DFT results

TiCoP in Pnma, (101) slab, no spin by r²SCAN → surface energy σ 2.44 J m⁻²
Ti₂Be₃Ga in P6₃/mmc, (0001) slab by r²SCAN → surface energy σ 2.17 J m⁻²
CuAu₃Be₄ in R3, (0001) slab by r²SCAN → surface energy σ 1.32 J m⁻²
Zr2Co2Ga3Al7 in Cmm2, (111) surface, no spin by r²SCAN → surface energy σ 1.45 J m⁻²
PtTl in P6/mmm, (0001) slab, another cut by r2SCAN+rVV10 → surface energy σ 0.89 J m⁻²
Mn₉Cu₂Al₅ in P4mm, (100) slab by r²SCAN → surface energy σ 1.73 J m⁻²
RhVO₄ in Cmcm, (021) slab by r2SCAN+U → surface energy σ 1.42 J m⁻²
Cu24Al7Sn in Imm2, (031) surface by r²SCAN → surface energy σ 1.47 J m⁻²
BaCuGa in P2₁3, (100) slab by r²SCAN → surface energy σ 0.80 J m⁻²
VMo in Pm3̄m, (210) slab by GGA-PBEsol → surface energy σ 3.31 J m⁻²
Sr₃YScO₆ in R3̄c, (213̄1) slab by r²SCAN → surface energy σ 1.21 J m⁻²
LiNdS₂ in R3̄m, (0001) slab by r2SCAN+rVV10 → surface energy σ 0.44 J m⁻²